hybrid DFT (HSE06) run on Sr3Ga2(SeO3)6 in R-3c finished: calculated smallest valence-to-conduction band separation at the same k-point = 5.44 eV, calculated band gap with SOC = 5.36 eV
DFT (r2SCAN) run on MnPt2Cu in #123 finished: minimum Mn–Pt interatomic distance = 2.68 Å, minimum Pt–Cu interatomic distance = 2.68 Å
r2SCAN shifted to the HSE06 gap run on K2Ca(SO4)2 in #166 finished: long-wavelength index of refraction = 1.61, high-frequency dielectric constant = 2.59, 589 nm refractive index = 1.62, optical anisotropy Δn in the long-wavelength limit = 0.002, optical anisotropy Δn (589 nm) = 0.002, Vd = 84
r2SCAN+rVV10 shifted to the HSE06 gap run on C2H9Ag2N2S3Sb in Pc finished: long-wavelength index of refraction = 2.25, high-frequency dielectric constant = 5.07, 589 nm refractive index = 2.39, optical anisotropy Δn in the long-wavelength limit = 0.091, optical anisotropy Δn (589 nm) = 0.122, Vd = 11